Computed values

| Crystal | Space group | System | Theory | Remark | Result |
|---|---|---|---|---|---|
| ZrSnO3 | R-3 | electrons | r²SCAN with spin–orbit coupling | - | absolute Seebeck coefficient S(T = 900 K) at doping level N = 1e+18 cm⁻³ -802 μV K⁻¹; absolute Seebeck coefficient S(T = 900 K) at doping level N = 1e+19 cm⁻³ -604 μV K⁻¹; absolute Seebeck coefficient S(T = 900 K) at doping level N = 1e+20 cm⁻³ -406 μV K⁻¹; absolute Seebeck coefficient S(T = 900 K) at doping level N = 1e+21 cm⁻³ -207 μV K⁻¹ |
| BaCu2SiTe4 | I222, no. 23 | conduction-band electrons | r²SCAN with spin–orbit coupling | The undoped crystal's own electrons and holes change the coefficient by 10 μV/K or more up to 10¹⁸ per cm³ at 300 K, up to 10¹⁹ at 600 K and up to 10¹⁹ at 900 K, and the second set's often at heavier doping and lower temperature too. Those values hang on the gap, and on giving electrons and holes the same relaxation time. r2SCAN usually makes a gap too narrow. HSE06 gives these bands a gap of 0.59 eV | absolute Seebeck coefficient S(T = 900 K) at doping level N = 1e+18 cm⁻³ -40 μV K⁻¹; absolute Seebeck coefficient S(T = 900 K) at doping level N = 1e+19 cm⁻³ -80 μV K⁻¹; absolute Seebeck coefficient S(T = 900 K) at doping level N = 1e+20 cm⁻³ -121 μV K⁻¹ |
| BaAu2GeTe4 | I222 | electrons | HSE06 with spin–orbit coupling | - | absolute Seebeck coefficient S(T = 900 K) at doping level N = 1e+18 cm⁻³ 7 μV K⁻¹; absolute Seebeck coefficient S(T = 900 K) at doping level N = 1e+19 cm⁻³ -38 μV K⁻¹; absolute Seebeck coefficient S(T = 900 K) at doping level N = 1e+20 cm⁻³ -116 μV K⁻¹ |
| boron trioxide-I | - | conduction-band electrons | HSE06 with spin–orbit coupling | - | absolute Seebeck coefficient S(T = 900 K) at doping level N = 1e+18 cm⁻³ -783 μV K⁻¹; absolute Seebeck coefficient S(T = 900 K) at doping level N = 1e+19 cm⁻³ -584 μV K⁻¹; absolute Seebeck coefficient S(T = 900 K) at doping level N = 1e+20 cm⁻³ -387 μV K⁻¹; absolute Seebeck coefficient S(T = 900 K) at doping level N = 1e+21 cm⁻³ -196 μV K⁻¹ |
| LaAlGe | I41md | electrons | HSE06 with spin–orbit coupling | - | absolute Seebeck coefficient S(T = 900 K) at doping level N = 1e+18 cm⁻³ 6 μV K⁻¹; absolute Seebeck coefficient S(T = 900 K) at doping level N = 1e+19 cm⁻³ 5 μV K⁻¹; absolute Seebeck coefficient S(T = 900 K) at doping level N = 1e+20 cm⁻³ -11 μV K⁻¹; absolute Seebeck coefficient S(T = 900 K) at doping level N = 1e+21 cm⁻³ -85 μV K⁻¹ |
| hexagonal Li2O2 | P63/mmc | holes | HSE06 with spin–orbit coupling | - | absolute Seebeck coefficient S(T = 900 K) at doping level N = 1e+18 cm⁻³ 887 μV K⁻¹; absolute Seebeck coefficient S(T = 900 K) at doping level N = 1e+19 cm⁻³ 689 μV K⁻¹; absolute Seebeck coefficient S(T = 900 K) at doping level N = 1e+20 cm⁻³ 491 μV K⁻¹; absolute Seebeck coefficient S(T = 900 K) at doping level N = 1e+21 cm⁻³ 293 μV K⁻¹ |
| chalcopyrite zinc silicon phosphide | - | positive charge carriers (holes) | r²SCAN with spin–orbit coupling | - | absolute Seebeck coefficient S(T = 900 K) at doping level N = 1e+18 cm⁻³ 698 μV K⁻¹; absolute Seebeck coefficient S(T = 900 K) at doping level N = 1e+19 cm⁻³ 501 μV K⁻¹; absolute Seebeck coefficient S(T = 900 K) at doping level N = 1e+20 cm⁻³ 308 μV K⁻¹; absolute Seebeck coefficient S(T = 900 K) at doping level N = 1e+21 cm⁻³ 140 μV K⁻¹ |
| Bi2S3 | R-3m | holes | r²SCAN with spin–orbit coupling | The undoped crystal's own electrons and holes change the coefficient by 10 μV/K or more up to 10¹⁹ per cm³ at 600 K and up to 10²⁰ at 900 K, and the second set's often at heavier doping and lower temperature too. Those values, of which some even have their sign reversed, hang on the gap, and on giving electrons and holes the same relaxation time. r2SCAN usually makes a gap too narrow. HSE06 gives these bands a gap of 0.61 eV | absolute Seebeck coefficient S(T = 900 K) at doping level N = 1e+18 cm⁻³ -68 μV K⁻¹; absolute Seebeck coefficient S(T = 900 K) at doping level N = 1e+19 cm⁻³ 149 μV K⁻¹; absolute Seebeck coefficient S(T = 900 K) at doping level N = 1e+20 cm⁻³ 345 μV K⁻¹; absolute Seebeck coefficient S(T = 900 K) at doping level N = 1e+21 cm⁻³ 177 μV K⁻¹ |
| Ge3O8Zn2 | P4_332, no. 212 | conduction-band electrons | r²SCAN with spin–orbit coupling | - | absolute Seebeck coefficient S(T = 900 K) at doping level N = 1e+18 cm⁻³ -480 μV K⁻¹; absolute Seebeck coefficient S(T = 900 K) at doping level N = 1e+19 cm⁻³ -285 μV K⁻¹; absolute Seebeck coefficient S(T = 900 K) at doping level N = 1e+20 cm⁻³ -116 μV K⁻¹ |
| zincblende magnesium telluride | - | conduction-band electrons | r²SCAN with spin–orbit coupling | - | absolute Seebeck coefficient S(T = 900 K) at doping level N = 1e+18 cm⁻³ -617 μV K⁻¹; absolute Seebeck coefficient S(T = 900 K) at doping level N = 1e+19 cm⁻³ -420 μV K⁻¹; absolute Seebeck coefficient S(T = 900 K) at doping level N = 1e+20 cm⁻³ -232 μV K⁻¹; absolute Seebeck coefficient S(T = 900 K) at doping level N = 1e+21 cm⁻³ -90 μV K⁻¹ |
| InS2Sc | R3m, no. 160 | positive charge carriers (holes) | HSE06 with spin–orbit coupling | - | absolute Seebeck coefficient S(T = 900 K) at doping level N = 1e+18 cm⁻³ 417 μV K⁻¹; absolute Seebeck coefficient S(T = 900 K) at doping level N = 1e+19 cm⁻³ 326 μV K⁻¹; absolute Seebeck coefficient S(T = 900 K) at doping level N = 1e+20 cm⁻³ 148 μV K⁻¹ |
| Ba3Bi2O9Te | P-3c1, no. 165 | conduction-band electrons | r²SCAN with spin–orbit coupling | - | absolute Seebeck coefficient S(T = 900 K) at doping level N = 1e+18 cm⁻³ -567 μV K⁻¹; absolute Seebeck coefficient S(T = 900 K) at doping level N = 1e+19 cm⁻³ -370 μV K⁻¹; absolute Seebeck coefficient S(T = 900 K) at doping level N = 1e+20 cm⁻³ -185 μV K⁻¹; absolute Seebeck coefficient S(T = 900 K) at doping level N = 1e+21 cm⁻³ -66 μV K⁻¹ |
| F6TiTl2 | P-3m1, no. 164 | conduction-band electrons | r²SCAN with spin–orbit coupling | The electrons are so heavy that they may hop rather than move in bands, which the calculation assumes | absolute Seebeck coefficient S(T = 900 K) at doping level N = 1e+18 cm⁻³ -905 μV K⁻¹; absolute Seebeck coefficient S(T = 900 K) at doping level N = 1e+19 cm⁻³ -706 μV K⁻¹; absolute Seebeck coefficient S(T = 900 K) at doping level N = 1e+20 cm⁻³ -508 μV K⁻¹; absolute Seebeck coefficient S(T = 900 K) at doping level N = 1e+21 cm⁻³ -308 μV K⁻¹ |
| PrRbS2 | R-3m, no. 166 | conduction-band electrons | r²SCAN with spin–orbit coupling | - | absolute Seebeck coefficient S(T = 900 K) at doping level N = 1e+18 cm⁻³ -682 μV K⁻¹; absolute Seebeck coefficient S(T = 900 K) at doping level N = 1e+19 cm⁻³ -484 μV K⁻¹; absolute Seebeck coefficient S(T = 900 K) at doping level N = 1e+20 cm⁻³ -289 μV K⁻¹; absolute Seebeck coefficient S(T = 900 K) at doping level N = 1e+21 cm⁻³ -119 μV K⁻¹ |
| CdMgSe2 | R3m, no. 160 | conduction-band electrons | r²SCAN with spin–orbit coupling | - | absolute Seebeck coefficient S(T = 900 K) at doping level N = 1e+18 cm⁻³ -406 μV K⁻¹; absolute Seebeck coefficient S(T = 900 K) at doping level N = 1e+19 cm⁻³ -217 μV K⁻¹; absolute Seebeck coefficient S(T = 900 K) at doping level N = 1e+20 cm⁻³ -77 μV K⁻¹ |
| AgCuS | Pnma | holes | r²SCAN with spin–orbit coupling | The undoped crystal's own electrons and holes change the coefficient by 10 μV/K or more up to 10¹⁸ per cm³ at 600 K and up to 10¹⁹ at 900 K, and the second set's often at heavier doping and lower temperature too. Those values, of which some even have their sign reversed, hang on the gap, and on giving electrons and holes the same relaxation time. r2SCAN usually makes a gap too narrow. HSE06 gives these bands a gap of 1.23 eV | absolute Seebeck coefficient S(T = 900 K) at doping level N = 1e+18 cm⁻³ -11 μV K⁻¹; absolute Seebeck coefficient S(T = 900 K) at doping level N = 1e+19 cm⁻³ 342 μV K⁻¹; absolute Seebeck coefficient S(T = 900 K) at doping level N = 1e+20 cm⁻³ 320 μV K⁻¹; absolute Seebeck coefficient S(T = 900 K) at doping level N = 1e+21 cm⁻³ 155 μV K⁻¹ |